{"compound": "alpha-Bi₂Pd", "system": "(010) surface, film 4.3 angstroms in thickness", "method": "r2SCAN", "work function [eV]": 4.03}
{"compound": "SnCu", "system": "(10-10) film, ca. 7 Å thick, outermost tin exchanged for bismuth", "method": "MS2", "work function [eV]": 4.51}
{"compound": "HfZrC₂", "space_group": "P4/mmm", "system": "(110) surface, film 9.4 angstroms in thickness", "method": "PBE", "work function [eV]": 4.00}
{"compound": "CoNiAl₂", "space_group": "P4/mmm", "system": "(110) surface, film 6.1 angstroms in thickness", "method": "LDA", "remark": "doubtful", "work function [eV]": 4.83}
{"compound": "CrSeTe", "space_group": "P3m1", "system": "sheet, 3-layer slab", "method": "rev-vdW-DF2", "remark": "doubtful", "work function [eV]": 5.21}
{"compound": "alpha-Ta2C", "space_group": "P-3m1", "system": "(10-10) surface, 8.0 Å film", "method": "PBEsol", "work function [eV]": 3.76}
{"compound": "Al", "space_group": "Fm-3m", "system": "(110) surface, 5.7 Å film", "method": "r2SCAN", "work function [eV]": 4.15, "experiment": "work function = 4.28 eV (fcc, (110) face)"}
{"compound": "body-centered cubic Ta", "system": "(110) surface, film 11.6 angstroms in thickness", "method": "PBEsol", "work function [eV]": 4.86, "experiment": "work function = 4.82 eV (bcc, single crystal, (110) face)"}
{"compound": "NiIrGe", "space_group": "P4/nmm", "system": "(001) surface, film 18.3 angstroms in thickness", "method": "PBEsol", "work function [eV]": 4.97}
{"compound": "NiPdSi₂", "space_group": "Pmn2₁", "system": "(100) surface, film 6.8 angstroms in thickness", "method": "AM05", "work function [eV]": 4.51}
{"compound": "IrNiSi₂", "space_group": "Pmm2", "system": "(110) surface, film 8.9 angstroms in thickness", "method": "LDA", "work function [eV]": 5.06}
{"compound": "cubic SrSi₂", "system": "(001) surface, film 9.7 angstroms in thickness", "method": "LDA", "work function [eV]": 3.73}
{"compound": "CoCuAl", "space_group": "F-43m", "system": "(110) surface, 3.9 Å film", "method": "LDA", "work function [eV]": 4.58}
{"compound": "fluorite-type CoSi2", "space_group": "Fm-3m", "system": "(110) surface, 7.5 Å film", "method": "PW91", "work function [eV]": 5.00, "experiment": "CoSi2 (Fm-3m): work function = 4.4 eV"}
{"compound": "Sc₃In₂N₅", "space_group": "C2/m", "system": "(100) surface, film 9.2 angstroms in thickness", "method": "r2SCAN", "work function [eV]": 5.21}
{"compound": "Na₂MgPb", "space_group": "P6₃/mmc", "system": "(101̄0) surface, film 13.4 angstroms in thickness", "method": "TPSS", "work function [eV]": 3.16}
{"compound": "NiAs-type MnSb", "space_group": "P63/mmc", "system": "(10-10) surface, 7.1 Å film", "method": "PBEsol", "work function [eV]": 4.70}
{"compound": "YInN₂", "space_group": "P4/mmm", "system": "(110) surface, film 9.5 angstroms in thickness", "method": "PBEsol", "work function [eV]": 3.72}
{"compound": "AuIn₂Sb₂", "space_group": "P2/c", "system": "(001) surface, film 8.6 angstroms in thickness", "method": "r2SCAN", "work function [eV]": 4.27}
{"compound": "LiZn", "system": "(111) film, about 14 Å thick, with Cu for the outermost Li", "method": "r2SCAN", "work function [eV]": 4.33}
{"compound": "GeSb₂Se₂Te₂", "space_group": "R3m", "system": "sheet, 2-layer slab", "method": "r2SCAN+rVV10", "remark": "doubtful", "work function [eV]": 4.80}
{"compound": "Ag₂CuSn", "space_group": "P2₁/m", "system": "(010) surface, film 4.6 angstroms in thickness", "method": "PBE", "work function [eV]": 4.31}
{"compound": "Cu3Si", "system": "(100) film, about 7 Å thick, with Ag for the outermost Cu", "method": "PBEsol", "work function [eV]": 4.72}
{"compound": "WMo₅", "space_group": "C2/m", "system": "(100) surface, film 3.8 angstroms in thickness", "method": "r2SCAN", "work function [eV]": 4.06}
{"compound": "CrB", "space_group": "Cmcm", "system": "(001) surface, film 7.3 angstroms in thickness", "method": "PBE", "remark": "doubtful", "work function [eV]": 4.60, "experiment": "CrB (Cmcm): work function = 3.03 eV (298 K)"}
{"compound": "ZrNi", "system": "(001) film, thickness ≈ 8 Å", "method": "r2SCAN", "work function [eV]": 3.92}
{"compound": "BP", "system": "(110) film, ca. 8 Å thick, outermost phosphorus exchanged for antimony", "method": "revPBE", "work function [eV]": 4.07}
{"compound": "CuSnO₂", "space_group": "P4mm", "system": "sheet, 2-layer slab", "method": "LDA+U", "remark": "doubtful", "work function [eV]": 5.29}
{"compound": "PdAuSn₈", "space_group": "C222", "system": "(010) surface, film 17.4 angstroms in thickness", "method": "PBEsol", "work function [eV]": 4.06}
{"compound": "HfTiN", "space_group": "Pmn2₁", "system": "(100) surface, film 4.7 angstroms in thickness", "method": "PBE", "work function [eV]": 3.47}
{"compound": "AlCu", "space_group": "C2/m", "system": "(100) surface, 3.8 Å film", "method": "PBEsol", "work function [eV]": 4.38}
{"compound": "RuWO₅", "space_group": "Amm2", "system": "(010) surface, film 5.9 angstroms in thickness", "method": "PBEsol", "work function [eV]": 4.99}